GeSi7C8 (space group F-43m); GFN1-xTB (tight binding); volume per atom: 11.4 Å3/atom